compound & system & method & remark & energy relative to the mean of the two neighbouring charge states (positive if this form is never stable) [eV] \\
\hline
a-InGaZnO₄ (cooling rate 3 K/ps) & O vacancy holding one H (charge 0; as H on metal; the missing O was bonded to 1 In, 1 Ga and 1 Zn; nearest metals Zn at 1.7 Å, In at 2.0 Å, Ga at 2.4 Å, Ga at 3.4 Å and Ga at 3.6 Å) & DFT-HSE06 & not checked against measurements; a learned potential made the glass & 0.82 \\